DFT results

| crystal | system | theory | remark | result |
|---|---|---|---|---|
| antiparallel bilayer of WSi2N4 in AbBcBbA CbBaBbC stacking | stacking listed bottom to top, anions in uppercase | DFT (LDA) | not checked against measurements | theoretical band gap 1.98 eV |
| rutile-structured TiO2 with Ti-site Sn substitution (1 in 8 f.u.) | (001) film at -2% biaxial strain, space group Immm | DD-PBE0 on r2SCAN+rVV10 geometries | not checked against measurements; functionals give different space groups | theoretical band gap 3.22 eV |
| lithium- and scandium-codoped wurtzite ZnO, with 8.33% and 8.33% of cation sites occupied, respectively | zero stress, one Zn40Li4Sc4O48 special quasirandom structure (SQS) | r2SCAN+rVV10 | the same calculation in HSE06 missed its lab check | theoretical band gap (counting any defect levels) 1.48 eV |
| 180° domain wall on the (11-20) plane in wurtzite GaN | IDB in the armchair configuration | HSE06 on r2SCAN+rVV10 geometries | not checked against measurements; small changes of the gap are unreliable | theoretical band gap (of a single domain, on the supercell's k-mesh) 3.22 eV; theoretical band gap (with the walls, on the supercell's k-mesh) 3.23 eV; valence band edge relative to a single domain's 0.03 eV; conduction band edge relative to a single domain's 0.04 eV |
| w-GaN with 12.5% Si and 4.17% compensating vacancies on the cation sublattice | zero stress, one Ga40Si6N48 special quasirandom structure (SQS) | hybrid DFT (HSE06) | this method missed its lab check | theoretical band gap (counting any defect levels) 2.53 eV |
| lithium- and yttrium-codoped wurtzite ZnO, with 16.7% and 16.7% of cation sites occupied, respectively | zero stress, one Zn32Li8Y8O48 special quasirandom structure (SQS) | DFT (LDA) | the same calculation in HSE06 missed its lab check | theoretical band gap (counting any defect levels) 1.54 eV |
| O-deficient, Y-doped monoclinic ZrO2 (P21/c), 6.25% of cation sites holding Y and 1.56% of O sites empty for charge neutrality | polar-phase (001) in-plane lattice, ε_∥ = -2%, this phase in its lowest-energy epitaxial orientation, single quasirandom Zr30Y2O63 supercell | HSE06 on r2SCAN+rVV10 geometries | not checked against measurements | theoretical band gap (counting any defect levels) 5.18 eV |
| polar orthorhombic (Pca21) Hf0.5Zr0.5O2 | (111) film at 0% biaxial strain, one quasi-random Hf16Zr16O64 cell, uniform polarization reversal with oxygen crossing the cation planes, through Pbcm | HSE06 on r2SCAN+rVV10 geometries | - | theoretical band gap (at the transition state) 5.66 eV |